Computed values

## gaseous VS, name: vanadium monosulfide
ωB97M-V//ωB97X-D3(BJ) results
remark: a ground state's spin is unsure; spin-contaminated
V 4s character of the excess-electron orbital in the relaxed anion: 70 %
S 3p character of the excess-electron orbital in the relaxed anion: 4 %
fraction of the excess-electron orbital not spanned by the occupied free-atom shells at the anion equilibrium geometry: 20 %
root-mean-square orbital radius r_rms of the excess electron (relaxed anion): 2.4 Å

## gaseous V(O)Me, name: methyloxovanadium
ωB97M-V//ωB97X-D3(BJ) results
V 4s character of the excess-electron orbital in the relaxed anion: 44 %
V 3d character of the excess-electron orbital in the relaxed anion: 29 %
O 2p character of the excess-electron orbital in the relaxed anion: 6 %
fraction of the excess-electron orbital not spanned by the occupied free-atom shells at the anion equilibrium geometry: 18 %
root-mean-square orbital radius r_rms of the excess electron (relaxed anion): 2.0 Å

## gaseous VMe, name: methylvanadium
ωB97M-V//ωB97X-D3(BJ) results
V 4s character of the excess-electron orbital in the relaxed anion: 68 %
V 3d character of the excess-electron orbital in the relaxed anion: 5 %
fraction of the excess-electron orbital not spanned by the occupied free-atom shells at the anion equilibrium geometry: 21 %
root-mean-square orbital radius r_rms of the excess electron (relaxed anion): 2.9 Å